Calculated properties

* trigonal radium cadmium antimonide RaCd2Sb2 [P-3m1]: r²SCAN+rVV10 shifted to the HSE06 gap long-wavelength limit of the optical refractive index n∞ 3.60, electronic dielectric constant 13.0, real part of the complex refractive index at 589 nm 4.56, double refraction at long wavelengths 0.274, birefringence Δn at 589 nm 0.386, optical absorption edge at 1 μm⁻¹ (direct transitions only) 0.73 eV
* RbLi2(BH4)3 [P6222]: r²SCAN shifted to the HSE06 gap long-wavelength limit of the optical refractive index n∞ 1.55, electronic dielectric constant 2.42, real part of the complex refractive index at 589 nm 1.57, double refraction at long wavelengths 0.002, birefringence Δn at 589 nm 0.002, Abbe number (νd) 49